DFT results

Calculations on MgKCsH4 (Cmcm, No. 63) with r2SCAN yield an E_above_hull of 21 meV/atom, a cohesive energy of 2.12 eV/atom and a crystal density of 2.64 g/cm3. With r2SCAN, we obtain for Al5Ni4Y2 (Fmmm, No. 69) an yttrium 4d density of states at the Fermi energy per eV per yttrium atom of 0.46, a nickel 3d density of states at the Fermi energy per eV per nickel atom of 0.40 and an aluminum 3p density of states at the Fermi energy per eV per aluminum atom of 0.28. With r2SCAN+U, we obtain for VMg2CaF8 (Cmmm, No. 65) a depth of the other spin channel's band edge below the valence band maximum of 4.81 eV and a spin splitting between the conduction band edges of 0.21 eV. Calculations on Ni2Co2MgY (Imm2, No. 44) with r2SCAN yield a fractional change in magnetic moment per fractional change in volume of 0.98 and a modulus of hydrostatic compression of 120 GPa. Calculations on PuCe2O6 (P-3m1, No. 164) with r2SCAN yield a CBM effective mass of 8.00 m0. Calculations on In13Au9Sr4 (P-6m2, No. 187) with r2SCAN yield a compression modulus of 68 GPa. With r2SCAN, we obtain for Sr2(OH)2BrCl (P3m1) a CBM effective mass of 0.41 m0. With r2SCAN, we obtain for TiCr2Si6 (C222) a net magnetic moment μ of 0.21 μ_B/atom. Calculations on ZnPdIrSc (F-43m, No. 216) with r2SCAN yield an interband contribution to ε2 at 0.5 eV of 100, an interband contribution to ε2 at 0.75 eV of 74, an interband contribution to ε2 at 1 eV of 55, an interband contribution to ε2 at 1.25 eV of 37, an interband contribution to ε2 at 1.5 eV of 21 and an interband contribution to ε2 at 2 eV of 14. With r2SCAN, we obtain for Pr4Mn2As5 (P-3m1) an average Bader charge of Pr of 1.66 e, an average Bader charge of Mn of 0.82 e and an average Bader charge of As of -1.65 e. Calculations on Al4NiSc5 (P4/mmm, No. 123) with r2SCAN yield an absorption cross section per unit volume of a small sphere in water from 400 to 700 nm of 14 μm²/μm³ and an absorption cross section per unit volume of a small sphere in water from 700 to 1350 nm of 4.2 μm²/μm³. Calculations on PuZnBa2S5 (Cmc21, No. 36) with r2SCAN+rVV10 yield a formation energy from the elements of -1.94 eV/atom. With r2SCAN, we obtain for TcSr2Na3O6 (C2/m, No. 12) an absolute value of the nuclear quadrupole coupling constant of technetium of 28.9 MHz and a highest Tc NQR frequency of 4.81 MHz. Calculations on Fe2OF3 (Imma, No. 74) with r2SCAN+U yield an effective DOS Nv (T = 300 K) of 1.5e+21 cm^-3, an energy separation to the next valence band of the same spin of 0.32 eV and an E_VBM − E_VBM(opposite spin) of 1.27 eV. With r2SCAN, we obtain for Pd4Sm4Si3 (C2/c, No. 15) a samarium 5d density of states at the Fermi energy per eV per samarium atom of 0.76, a palladium 4d density of states at the Fermi energy per eV per palladium atom of 0.18 and a silicon 3p density of states at the Fermi energy per eV per silicon atom of 0.33. With HSE06, we obtain for ordered Hg0.5Zn0.5Se (Pnma, No. 62) a calculated bandgap of 1.21 eV.